Simulation summary

1. a-InGaZnO4 at a low density of 5.53 g/cm³, In atom (neighbours O at 2.14, 2.16, 2.18, 2.22 and 2.31 Å; nearest metal Ga at 3.11 Å; 2.08 Å from the defect) at an O vacancy (charge +1; the missing O was bonded to 2 In and 1 Zn; nearest metals In at 2.1 Å, In at 2.1 Å, Zn at 2.7 Å, Zn at 3.6 Å and Zn at 3.7 Å): LAK on r²SCAN geometries (remark: not checked against measurements; a learned potential made the glass; it may ionize in a larger cell; the isotropic part lacks core polarization; this form is never the stable one in HSE06) isotropic ¹¹⁵In hyperfine coupling 1457 MHz, principal ¹¹⁵In hyperfine value (smallest in size) 1414 MHz, principal ¹¹⁵In hyperfine value (middle in size) 1416 MHz, principal ¹¹⁵In hyperfine value (largest in size) 1540 MHz